ordered Ba$_{0.5}$Ca$_{0.5}$O (Pnma, orthorhombic), (1 0 1) surface, top layer Ba, then O and Ba, from the bulk band edges by DFT (r2SCAN) => ionisation energy 2.6 eV
potassium strontium phosphate (Pnma, orthorhombic), (1 0 1) surface, top layer 2 O, then K, from the bulk band edges by DFT (r2SCAN) => ionisation energy 5.8 eV